Simulation summary

formula & symmetry & case & theory & remark & result \\
\hline
Sr2IrAuIn4 & Amm2 & - & BEEF-vdW & - & calculated band gap 0.00 eV \\
La2ZnIn & P4/mmm & (110) surface, 10.6 Å film & hybrid DFT (HSE06) & doubtful: the cells may differ in a second way, such as a distortion that only some of them made, so their differences needn't come from the stated change & density of states within about 0.2 eV of the Fermi level 0.644 states/eV per atom \\
SrAu10Al2 & P-1 & - & DFT (r2SCAN) & - & lattice constant a 5.555 Å; lattice constant b 6.761 Å; lattice constant c 7.716 Å \\
MgYZn & P-62m & (10-10)-oriented surface, d_slab = 19.3 Å & vdW-DF-cx & - & density of states within about 0.2 eV of the Fermi level 0.925 states/eV per atom \\
Pd4Ag3 & Immm & - & DFT (r2SCAN) & - & density of states within about 0.4 eV of the Fermi level 0.780 states/eV per atom; shear modulus (Hill average) 47.48 GPa; Young's modulus (Hill average) 128.5 GPa; Poisson's ratio (Hill average) 0.353; longitudinal speed of sound in a polycrystal 4.315 km/s; transverse speed of sound in a polycrystal 2.057 km/s \\
Sr3Zn11 & Immm & - & MS-PBEl & doubtful: it includes the strain energy of another functional's geometry & energy of formation -0.16 eV per atom \\
dimagnesium germanide & P31m & - & MN12-L & - & density of states within about 0.4 eV of the Fermi level 0.151 states/eV per atom \\
FeCo2Ni & R3m & - & BEEF-vdW & - & calculated band gap 0.00 eV \\
PtAu3Pd2Cu6 & I4mm & - & DFT (r2SCAN) & - & energy of formation -0.12 eV per atom \\
Mg7In & C2/m & Ag_In, 1 out of 4 & MS-B86bl & doubtful: it includes the strain energy of another functional's geometry & substitution energy 0.10 eV \\
NiAsO4 & I41md & - & PET-OMat-S (machine-learned potential) & - & volume 9.9 Å³ per atom \\
W4STe7 & Pm & - & r2SCAN0 & - & calculated widest gap near the Fermi level 1.838 eV; calculated gap between filled and empty levels 1.838 eV \\
Bi2O2BrI & P4mm & 2D form, layer count 2 & rVV10 & - & cleavage energy 0.37 J/m² \\
PtAu4 & I4/m & neutral Pt_i, cell size N_atoms = 30 & hybrid DFT (HSE06) & - & density of states within about 0.4 eV of the Fermi level 0.288 states/eV per atom \\
Ag3In & P63/mmc & - & DFT (PBEsol) & doubtful & density of states within about 0.4 eV of the Fermi level 0.310 states/eV per atom \\
PbSn2SSe2 & I4/mmm & - & DFT (PBEsol) & - & lattice constant a 4.189 Å; lattice constant c 17.79 Å; density 6.752 g/cm³; mean distance to the nearest neighbour 2.927 Å; shortest distance between two atoms 2.891 Å \\